Simulation summary

BaNi4P2 [R-3m] by DFT (r2SCAN) (remark: metallic, and in good metals electrons carry most of the heat) → Pugh's ratio B/G 4.19, compressional wave velocity 4.86 km/s, S-wave velocity VS 2.07 km/s, mean acoustic wave velocity 2.34 km/s, ΘD 281 K, minimum lattice thermal conductivity κ_min 0.82 W/m-K
SrYSb [I4/mmm, no. 139] by r2SCAN+rVV10 (remark: metallic, and in good metals electrons carry most of the heat) → Pugh's ratio B/G 1.60, compressional wave velocity 3.93 km/s, S-wave velocity VS 2.30 km/s, mean acoustic wave velocity 2.55 km/s, ΘD 236 K, minimum lattice thermal conductivity κ_min 0.46 W/m-K